DFT results

Task: estimate the r²SCAN result for Ti$_{7}$Al$_{2}$O$_{15}$ (010) [C2/m] (top layer Ti7Al2O15, then Ti7Al2O15).
Answer: vacuum work function 3.63 eV

Task: estimate the r²SCAN result for Sn$_{3}$La$_{6}$O$_{2}$ (001) [I4/mmm] (top layer La, then Sn).
Answer: vacuum work function 2.79 eV

Task: estimate the r²SCAN result for Ag$_{2}$LaSi$_{2}$ (101) [I4/mmm] (top layer a half-occupied layer of La, then Ag).
Answer: vacuum work function 2.53 eV

Task: estimate the r²SCAN result for Sn$_{5}$Al$_{4}$Li$_{9}$ (10$\bar{1}$1) [P$\bar{3}$m1] (top layer Li, then Li and LiSn).
Answer: vacuum work function 3.47 eV